1. MnCo4 (space group I4/m, #87), (110)-oriented surface, film 7.7 angstroms in thickness: HSE12 (remark: doubtful: it includes the strain energy of another functional's geometry) surface energy σ 1.9 J m⁻²
2. MgTiTa (space group P4/nmm), (110) surface, 6.9 Å film: PET-MAD-S 1.6 (machine-learned potential) surface energy σ 1.8 J m⁻²
3. Nb5Al3 (space group I4/mcm, #140), (101)-oriented surface, film 9.1 angstroms in thickness: r2SCAN+D3(BJ)-ATM surface energy σ 2.5 J m⁻²
4. Ni2AgSn (space group Ama2, #40), (010)-oriented surface, film 9.6 angstroms in thickness: DFT-PBEsol surface energy σ 1.1 J m⁻²
5. ordered Hg0.6Zn0.4Te (space group C2, #5), (100)-oriented surface, film 20.0 angstroms in thickness: DFT-PBEsol surface energy σ 0.5 J m⁻²
6. HfW3C4 (space group C2/m), (010) surface, 7.8 Å film: HSEsol+SOC (remark: doubtful: it includes the strain energy of another functional's geometry) surface energy σ 3.3 J m⁻²
7. Mg3Sc4Ru (space group P4/mmm, #123), (110)-oriented surface, film 9.1 angstroms in thickness: DFT-HSE06 (remark: doubtful: it includes the strain energy of another functional's geometry) surface energy σ 1.3 J m⁻²
8. TiMoCu (space group P4/nmm), (100) surface, 6.2 Å film: MACE-MPA-0 (machine-learned potential) surface energy σ 2.4 J m⁻²
9. Mg3Ir2Ag (space group P4/mmm, #123), (110)-oriented surface, film 9.0 angstroms in thickness: DFT-r2SCAN surface energy σ 1.6 J m⁻²
10. PtCu2Al (space group F-43m), (110) surface, 8.4 Å film: DFT-r2SCAN surface energy σ 1.5 J m⁻²
11. TaNbMoMn (space group P4mm, #99), (110)-oriented surface, film 13.2 angstroms in thickness: DFT-r2SCAN (remark: doubtful: the cells may be in different spin or electronic states, so their differences needn't come from the stated change) surface energy σ 2.8 J m⁻²
12. PdNi5 (space group P-6m2, #187), (11-20)-oriented surface, film 6.3 angstroms in thickness: vdW-DF-C09 (remark: doubtful: it includes the strain energy of another functional's geometry) surface energy σ 2.7 J m⁻²
13. BaYPd2Ga2 (space group P-3m1, #164), (11-20)-oriented surface, film 4.5 angstroms in thickness: DFT-r2SCAN surface energy σ 1.0 J m⁻²
14. PtIn2 (space group I4/mcm), (101) surface, 4.2 Å film: DFT-r2SCAN surface energy σ 0.8 J m⁻²
15. HfZr4N (space group P-1, #2), (110)-oriented surface, film 11.1 angstroms in thickness: DFT-r2SCAN surface energy σ 1.9 J m⁻²
16. AgCd2GaSe4 (space group I-42m, #121), (100)-oriented surface, film 15.0 angstroms in thickness: DFT (LDA) (remark: doubtful: it includes the strain energy of another functional's geometry) surface energy σ 0.7 J m⁻²
17. BaHfS3 (space group R-3c, #167), (10-10)-oriented surface, film 6.1 angstroms in thickness: DFT-r2SCAN surface energy σ 0.7 J m⁻²
18. Zr2TiN (space group Immm), (010) surface, 8.1 Å film: r2SCAN+SOC surface energy σ 1.9 J m⁻²
19. V2IrTe6 (space group C2/m, #12), (010)-oriented surface, film 4.0 angstroms in thickness: DFT-HSE06 (remark: doubtful: it includes the strain energy of another functional's geometry) surface energy σ 0.6 J m⁻²
20. RhCo (space group P2/m, #10), (001)-oriented surface, film 6.3 angstroms in thickness: DFT-PBEsol surface energy σ 2.3 J m⁻²
21. Ni6SnSe2 (space group I4mm, #107), (100)-oriented surface, film 5.5 angstroms in thickness: DFT-HSE06 (remark: doubtful: it includes the strain energy of another functional's geometry) surface energy σ 1.2 J m⁻²
22. TiPdCuIn (space group F-43m, #216), (110)-oriented surface, film 4.4 angstroms in thickness: DFT-PBEsol surface energy σ 1.5 J m⁻²
23. NiBi2O6 (space group P42/mnm, #136), (001)-oriented surface, film 9.8 angstroms in thickness: DFT-PBEsol surface energy σ 1.0 J m⁻²
24. HfFe4Ge6 (space group I-42m, #121), (001)-oriented surface, film 8.6 angstroms in thickness: OFR2 (remark: doubtful: it includes the strain energy of another functional's geometry) surface energy σ 2.0 J m⁻²